Simulation summary

r2SCAN+rVV10 gives the reaction Zr-O + HCl → Zr-Cl + H-O of one molecule with one Zr-O bond in amorphous ZrO2 (lowest found in a search over such bonds) (remark: this method missed its lab check on reaction energies; a learned potential made the glass; the search is unsure in glasses with a metal; includes a lasting rearrangement of the glass) a reaction energy (from the free gas and the empty glass, negative if favourable) of -0.75 eV.
HSE06 on r2SCAN geometries predicts that an In atom (bonded to 4 O; 3.33 Å from the defect) at interstitial H (charge +1; as a hydroxyl; nearest metals In at 2.8 Å, In at 2.8 Å, Ga at 2.8 Å, In at 2.9 Å and Ga at 2.9 Å) in amorphous InGaZnO4 with a low mass density of 4.75 g cm⁻³ (remark: such values missed their lab check, which had only other elements; a learned potential made the glass) has a quadrupole coupling C_Q of ¹¹⁵In of -119 MHz.
ωB97M(2)//PBE0-D3(BJ) gives the gas-phase reaction [ZnMe(OMe)]2 → 2 ZnMe(OMe) (remark: not checked against measurements) a dissociation enthalpy at 298 K of 156.8 kJ/mol.
GGA-PBEsol predicts that the band of the Hf-O stretch of OH bonded to Hf (mixed with the torsion of OH bonded to Hf; 2 modes per cell) at the reacting site before the step O-H* + HfI4 → O-HfI3* + HI on hydroxylated monoclinic HfO2(-111), with 2.3 terminal OH and 2.3 bridging OH per nm² (1.3 nm² cell) (remark: not checked against measurements; less sure, as it couples to atoms that were held) has an infrared intensity (per cell, field normal to the surface) of 49 km/mol.
r2SCAN + a Boltzmann size-effect model gives cubic Li2RhGa [F-43m] (monocrystalline with (110) top facet, current flow along [1-10], zero surface specularity) (remark: not checked against measurements; its bulk resistivity comes from a calculation that missed its lab check) a square-wire resistivity at 295 K (5 nm wide) of 25.4 μΩ cm, a square-wire resistivity at 295 K (10 nm wide) of 16.7 μΩ cm and a square-wire resistivity at 295 K (20 nm wide) of 12.3 μΩ cm.
HSE06 on r2SCAN geometries gives a Ga atom (bonded to 4 O; 3.82 Å from the defect) at an O vacancy (charge 0; the missing O was bonded to 3 Ga; nearest metals Ga at 1.4 Å, Ga at 1.6 Å, Ga at 2.3 Å, Zn at 3.2 Å and Ga at 3.3 Å) in amorphous Ga-Zn mixed oxide with a molar Ga-to-Zn ratio of 2:1 (remark: such values missed their lab check; a learned potential made the glass) a quadrupole coupling C_Q of ⁷¹Ga of 24.8 MHz.
r2SCAN+rVV10 predicts that the etch step (*N)3Si(NH2) + HF(g) → (*N)2SiF(NH2) + *NH (HF breaking the Si-N back bond, with a neighbouring group of the surface as the proton's relay) on β-phase Si3N4 (10-10) surface functionalized with NH2 at 4.5 groups/nm² and NH at 4.5 groups/nm² (simulation cell of 1.32 nm²) has a zero-point correction to the activation barrier (from the adsorbed state) of -0.04 eV, a zero-point correction to the transition-state energy (relative to the separated reactants) of -0.01 eV, a zero-point correction to the adsorption energy before reaction of 0.03 eV and a zero-point correction to the reaction energy (from the separated reactants to the product) of 0.11 eV.
transition-state theory on optB88-vdW//r2SCAN+rVV10 gives the reaction HfCl4 → HfCl3* + Cl* at a full inhibitor layer of aniline (bound by aniline + OH* → C6H6N* + H2O; 3.6 per nm²) on wurtzite CoO(0001) with 5.7 bridging OH per nm² (a model of cobalt's native oxide) (1.40 nm² cell, gas at 10 Pa) (remark: not checked against measurements; from a constrained structure, not a true saddle; other bonds change too; the constraint may raise the top; this method nearly closes the oxide's gap; with estimated vibrations) a log10 of the net rate per site in s⁻¹, ignoring competing reactions (150 °C) of 4.1, a log10 of the net rate per site in s⁻¹, ignoring competing reactions (250 °C) of 4.0 and a log10 of the net rate per site in s⁻¹, ignoring competing reactions (350 °C) of 3.8.
HSE06 hybrid DFT gives wurtzite Al0.67Sc0.33N with Ge on 6.25% of the cation sites and compensating vacancies on 2.08% of the cation sites (stress-free, one quasi-random Al28Sc16Ge3N48 cell) (remark: this method missed its lab check) a calculated band gap (counting any defect levels) of 3.81 eV.
ωB97M-V//ωB97X-D3(BJ) predicts that the gas-phase dissociation BMe(NMe2)2⁺ → BMe(NMe2)⁺ + NMe2 (remark: not checked against measurements) has a dissociation energy at 0 K of 2.70 eV.
ωB97M-V//ωB97X-D3(BJ) predicts that the gas-phase dissociative electron attachment e⁻ + W(CF3)F5 → W(CF3)F4 + F⁻ (remark: not checked against measurements) has a thermochemical threshold energy at 0 K of 0.96 eV.
LAK on r2SCAN geometries gives SnO2 (P42/mnm) with W on 3.12% of the Sn sites (8.6×10²⁰ cm⁻³) (periodic array of neutral dopants, at the undoped r2SCAN lattice, no spin-orbit coupling) (remark: not checked against measurements) a share of the conduction band edge on W of 1.1 % and a spin splitting of the conduction band edge (minority minus majority) of -0.005 eV.
r2SCAN+rVV10 gives the tetragonal (P42/nmc) phase of Hf0.5Zr0.5O2 doped with Lu on 18.8% of cation sites, with 4.69% of the O sites vacant for charge compensation (zero stress, one Hf13Zr13Lu6O61 special quasirandom structure (SQS)) (remark: nearer to cubic than to tetragonal) a volume per cation site of 33.38 Å³.
rev-vdW-DF2 gives CH2CH on Al/Sc-terminated Al3Sc(111) with 13.8 preadsorbed N atoms/nm² (in-plane cell area 1.16 nm²) (remark: the surface itself rearranges; the layer rearranges into a higher form than its reference, and a lower one may exist; the layer has a lower arrangement that the search missed; the layer is metastable) a net Bader charge on the adsorbate of -2.11 e, a work function change on adsorption of -0.43 eV and a highest harmonic wavenumber of the adsorbate of 2923 cm-1.
B2GP-PLYP-D3(BJ)//ωB97X-D3(BJ) gives the gas-phase dissociative ionization e⁻ + HfCl4(NH3) → HfCl4 + NH3⁺ + 2 e⁻ (remark: not checked against measurements) a thermochemical threshold energy at 0 K of 11.05 eV.
HSE06 hybrid DFT gives an interstitial phosphorus atom (P_i) in orthorhombic ordered Hf0.5Zr0.5O2 [Cmmm] (remark: a lower state may be missing; the host's gap may be too narrow; this method missed its lab check) a transition level above valence band (+3/-1) of 3.88 eV, a transition level below conduction band (+3/-1) of 1.44 eV, a transition level above valence band (-1/-3) of 4.02 eV and a transition level below conduction band (-1/-3) of 1.30 eV.
ωB97M-V/SMD//B3LYP-D4 with no outer waters predicts that the aqueous conversion of [Fe(NO3)(OH)(H2O)4]⁺ (octahedral, sextet, ligand bound by 1 O) to [Fe(NO3)(OH)(H2O)4]⁺ (pentagonal bipyramidal, sextet, ligand bound by 2 O) (ligand, in any protonation state: nitrate) (remark: not checked against measurements; a structure keeps a stray imaginary mode) has a standard Gibbs energy change at 25 °C of -1.6 kJ/mol.
HSE06 on r2SCAN geometries predicts that an O atom (bonded to 2 In, 1 Ga and 1 Zn at 1.95 to 2.19 Å) in amorphous In-Ga-Zn-O (In:Ga:Zn = 3:2:1) (pristine, quenched model 2) (remark: such values missed their lab check; a learned potential made the glass) has a quadrupole coupling C_Q of ¹⁷O of 1.96 MHz.
r2SCAN+rVV10 with HSE06 band edges gives a chromium dopant on a molybdenum site (Cr_Mo) in 2H-MoS2 (remark: such peaks were too low in GaN; this method missed its lab check on levels) an emission peak if radiative (hole capture at charge -1) of 0.95 eV.
r2SCAN+rVV10 gives a 4-layer stack of BN in Ab Bc Cb Ba stacking (stacking sequence read from the bottom up, capital letters denote anions) (remark: not checked against measurements) a valence band maximum relative to the vacuum above (at K) of -5.853 eV, a share of the valence band maximum on layer 1 from the bottom of 100 %, a share of the valence band maximum on layer 2 from the bottom of 0.00 %, a share of the valence band maximum on layer 3 from the bottom of 0.00 %, a share of the valence band maximum on layer 4 from the bottom of 0.00 % and a conduction band minimum relative to the vacuum above (at M) of -1.080 eV.
scalar-relativistic ωB97M-V gives an isolated neutral Ag–Te atom pair (lowest-energy electronic solution found, vs. two non-interacting atoms) (remark: not checked against measurements) an interaction energy (2.4 Å apart) of -1.942 eV.
ωB97M-V//ωB97X-D3(BJ) gives the gas-phase reaction CoCp(CO) + Si(OH)(OSiH3)3 → CoH(OSi(OSiH3)3)Cp(CO) (second reactant: a molecular model of a lone silanol; surface modeled: silica) (remark: not checked against measurements) a reaction enthalpy at 298 K of 5.4 kJ/mol, a Gibbs energy of reaction at 100 °C and 1 bar of 93.5 kJ/mol, a Gibbs energy of reaction at 200 °C and 1 bar of 117.5 kJ/mol, a Gibbs energy of reaction at 300 °C and 1 bar of 141.5 kJ/mol and a Gibbs energy of reaction at 400 °C and 1 bar of 165.4 kJ/mol.
transition-state theory on HSE06-D3(BJ)//r2SCAN+rVV10 gives the reaction O-H* + MoOCl4 → O-MoOCl3* + HCl at a full inhibitor layer of bis(dimethylamino)dimethylsilane (bound by SiMe2(NMe2)2 + H* → SiC4H12N* + C2H7N; 2.1 per nm²), less one molecule per cell, on amorphous SiO2 with 4.1 OH per nm² (1.45 nm² cell, gas at 10 Pa) (remark: not checked against measurements; its electronic state is in doubt; one patch of a glass that a learned potential made; the adsorbed precursor is ionized, so this holds only at about one per cell; the reference layer relaxed to a lower form; the slab has a lower form; with estimated vibrations) a log10 of the net rate per site in s⁻¹, ignoring competing reactions (250 °C) of -1.9, a log10 of the net rate per site in s⁻¹, ignoring competing reactions (400 °C) of -1.5 and a log10 of the net rate per site in s⁻¹, ignoring competing reactions (550 °C) of -1.1.
ωB97M(2)//PBE0-D3(BJ) predicts that the gas-phase reaction AlH2(MeCp) → AlH(MeCp) + H (remark: not checked against measurements) has a reaction enthalpy at 298 K of 337.7 kJ/mol.
HSE06 (relaxed in HSE06) predicts that nitrogen incorporated in place of oxygen in an amorphous oxide of In, Ga and Zn in the atomic ratio 2:2:1 (O site whose first coordination shell was In, Zn, In and In at 2.12, 2.13, 2.19 and 2.25 Å, respectively) (remark: a learned potential made the glass; not checked against measurements, and a related check on crystals missed; the RPA puts such levels lower in energy; one site in one model) has a transition level below conduction band (+1/-1) of 0.85 eV.
r2SCAN meta-GGA gives an O atom (bonded to 1 Ga and 3 Zn at 1.84 to 2.16 Å) in amorphous In-Ga-Zn oxide (In:Ga:Zn = 3:1:2) (defect-free, quenched sample 4) (remark: such values missed their lab check; a learned potential made the glass) a quadrupole coupling C_Q of ¹⁷O of -3.66 MHz and a field-gradient asymmetry η of 0.25.
LAK on r2SCAN geometries predicts that an O atom (bonded to 2 In and 2 Zn at 2.03 to 2.20 Å) in amorphous In-Ga-Zn-O (In:Ga:Zn = 4:2:3) (pristine, quenched model 5) (remark: such values missed their lab check; a learned potential made the glass) has a quadrupole coupling C_Q of ¹⁷O of -1.70 MHz.
ωB97M-V//r2SCAN+rVV10 predicts that AlMe2(OiPr) adsorbed on bare AlN(10-10) (coverage 0.59 per nm², intact) (remark: not checked against measurements; counts from the monomer, though the vapour can be largely dimers; at best metastable, as a reacted form is lower in r2SCAN+rVV10) has an adsorption energy (negative if bound) of -4.20 eV.
optB88-vdW//rev-vdW-DF2 predicts that the reaction MoCp(CO)2(NO)* + O* → Mo(cyclo[CCHCHCHCH])(CO)2(NO)* + OH* on Mo(110) (remark: this method puts whole depositions too far uphill; a ligand is bound by another atom than usual) has a reaction energy (each species adsorbed separately) of 1.01 eV.
PBEsol ΔSCF on r2SCAN+rVV10 geometries predicts that a surface Al atom (bonded to 6 Ru and 4 Al, and to Cl and P of the adsorbate; level with the adsorbate-free surface's top heavy atom; one of 2 alike) beside reacted PCl3 (split into P (on Al and Ru) and 3 × Cl (on Al and Ru)) on bare RuAl(110) (coverage 1.00 per nm²) (remark: its lab check passed, but had no case like this; its calibration, in a metal, may not carry over; other products may be lower) has a core-level Al 2p3/2 binding energy (from the Fermi level, calibrated to one measured line) of 72.72 eV.
r2SCAN meta-GGA predicts that a Ga atom (bonded to 5 O at 1.91 to 2.02 Å) in amorphous In-Ga mixed oxide with a molar In-to-Ga ratio of 1:5 (pristine, quenched model 2) (remark: such values missed their lab check; a learned potential made the glass) has a quadrupole coupling C_Q of ⁷¹Ga of 14.9 MHz and a field-gradient asymmetry η of 0.35.
transition-state theory on PBE0-D3(BJ) predicts that the gas-phase reaction Ti(NiPr2)4 → TiH(NiPr2)3 + iPrN=CMe2 (remark: not checked against measurements) has a log10 of the high-pressure rate constant in s⁻¹ (200 °C) of -7.7, a log10 of the high-pressure rate constant in s⁻¹ (300 °C) of -3.9 and a log10 of the high-pressure rate constant in s⁻¹ (400 °C) of -1.3.